We ran r²SCAN+SOC on H8LaN4Na (Cc, #9) and found that its spin splitting of the valence band is 13 meV and its spin splitting of the conduction band is 0.00 meV.
We ran r²SCAN+SOC on PaSeSBr (P3m1) and found that its spin splitting of the valence band is 12 meV, its spin splitting of the conduction band is 93 meV and its conduction-band spin-splitting constant α is 0.28 eV Å.
We ran r²SCAN+SOC on AcN6P3 (Ibam, #72) and found that its spin splitting of the valence band is 0.00 meV, its coefficient α of the SOC-induced valence-band spin splitting is 0.00 eV Å, its spin splitting of the conduction band is 0.00 meV and its conduction-band spin-splitting constant α is 0.00 eV Å.
We ran r²SCAN+SOC on K2P2S6 (Immm, #71) and found that its spin splitting of the valence band is 0.00 meV, its coefficient α of the SOC-induced valence-band spin splitting is 0.00 eV Å, its spin splitting of the conduction band is 0.00 meV and its conduction-band spin-splitting constant α is 0.00 eV Å.